formula, system, method, remark, ionisation energy [eV]
GaInSTe, atomically thin sheet, PBE+D3(BJ), doubtful, 5.23
MoSe2, "atomically thin sheet, bilayer, one layer rotated by 180°, Se directly above Se", PBE+D2, -, 5.33
AsSbSe2Te, atomically thin sheet, DFT-r2SCAN, doubtful, 5.61
ordered In0.5Ga0.5Se, "atomically thin sheet, bilayer, parallel stacking, Se over In", DFT-HSE06, doubtful, 6.15
InSe, "atomically thin sheet, two stacked monolayers, same orientation, selenium over hollow sites", r2SCAN+rVV10, -, 5.93
CdCl2, "atomically thin sheet, 180°-twisted bilayer, Cl-on-Cd stacking", HSE06@PBE, -, 8.90
Cd2AsI, "sheet, two layers, parallel, I over a hollow", revPBE+D3(BJ)+SOC, -, 3.98
PbSe, "sheet, two layers, turned 180°, Pb over Pb", DFT-HSE06, doubtful, 6.41
InS, sheet, PBE+D3, -, 6.41
MoTe2, "atomically thin sheet, parallel bilayer, Te-on-Te stacking", MS2, -, 4.99
ordered GaTe0.5Se0.5, "atomically thin sheet, 2L, θ = 180°, Te-over-hollow registry", rev-vdW-DF2, doubtful, 5.66
GeC, "sheet, two layers, parallel, C over C", revTPSS, -, 4.71
WSSe, "atomically thin sheet, 180°-twisted bilayer, S-on-W stacking", DFT (LDA), doubtful, 4.60
BiSbSeTe2, "sheet, two layers, parallel, Te over Se", PBE+D3(BJ), doubtful, 4.83
ordered In0.5Ga0.5Te, "atomically thin sheet, 180°-twisted bilayer, Te-on-In stacking", HSEsol, doubtful, 5.52
InTe, "atomically thin sheet, bilayer, parallel stacking, Te over In", PBE+D3, -, 5.04